Crystal & Symmetry & Functional & Result \\
\hline
CrMnAl & P3m1 & r2SCAN+SOC & anisotropy constant K 0.060 MJ/m³; magnetic anisotropy energy (MAE) 0.0079 meV per magnetic atom \\
Ba3Ir2O9 & R-3c & r2SCAN+SOC & local orbital moment on Ir for spin quantisation along the c axis -0.039 Bohr magnetons; orbital moment per Ir atom (M ∥ a) -0.015 Bohr magnetons \\